DFT results

| Crystal | System | Theory | Voronoi atomic spin population ρ [electrons] |
|---|---|---|---|
| diamond cubic silicon | Al_Si–Co_i pair, charge 0, spin 1, about C3v symmetry, nucleus: Co with 1 Al at 2.42 Å and 9 Si at 2.47 to 2.77 Å, part of the defect and with the most spin | DD-PBE0 on HSE06 geometries | 1.576 |